Computed values

formula  case  method  remark  energy with respect to 0.375 SrTiO3 + 0.625 SrZrO3 in their perovskite phases [meV per formula unit]
perovskite cell of 8 SrTiO3 units with 5 of its titanium atoms replaced by zirconium  a single unstressed quasi-random cell  PBEsol  not checked against measurements  68.4